Computed values

## CaPd3Ti4O12 (Im-3), vanadium replacing titanium, site fraction 1/8
AM05+U+SOC results
net spin magnetization integrated over the cell: 1.003 Bohr magnetons
maximum local spin moment: 1.029 Bohr magnetons
largest magnitude of the atomic orbital moment μL: 0.757 Bohr magnetons

## AgBi3O4Br2 (Amm2), germanium replacing bismuth (site 2 of 3), site fraction 1/9
DFT (r2SCAN) results
net spin magnetization integrated over the cell: 1 Bohr magnetons
maximum local spin moment: 0.196 Bohr magnetons

## high-pressure Ama2 LiBH4, germanium replacing boron, site fraction 1/8
DFT (LDA) results
net spin magnetization integrated over the cell: 0.998 Bohr magnetons
maximum local spin moment: 0.255 Bohr magnetons

## Fe (Fm-3m), lithium on a lattice site, site fraction 1/27
PBEsol+SOC results
remark: doubtful: the cells may be in different spin or electronic states, so their differences needn't come from the stated change
net spin magnetization integrated over the cell: 7.283 Bohr magnetons

## SrGa2B2O7 (Cmcm), nitrogen replacing oxygen (site 4 of 4), 3.57% N doping
mTASK results
net spin magnetization integrated over the cell: 1 Bohr magnetons
maximum local spin moment: 0.616 Bohr magnetons

## In4Se3S (R3m), neutral indium monovacancy (site 4 of 4), 32 atoms/cell
r2SCAN+rVV10 results
remark: doubtful: the moment doesn't fit the electron count, so bands are partly filled on this k-mesh
net spin magnetization integrated over the cell: 0.631 Bohr magnetons
maximum local spin moment: 0.180 Bohr magnetons

## Fe2CoCuN (P4/mmm), carbon replacing nitrogen, site fraction 1/8
hybrid DFT (HSE06) results
net spin magnetization integrated over the cell: 56.69 Bohr magnetons
maximum local spin moment: 2.719 Bohr magnetons

## Sr2IrNiO6 (I4/m), Lu substituting for Sr, 1 in 8
DFT (r2SCAN) results
remark: doubtful
net spin magnetization integrated over the cell: 19 Bohr magnetons